When tetragonal FeNi₅As (P4/mmm) is calculated with v2-sregTM, the density of states within about 0.2 eV of the Fermi level is 0.436 states/eV per atom, the spin polarisation near the Fermi level is -14.96 % and the largest spin moment on one atom is 3.116 μB.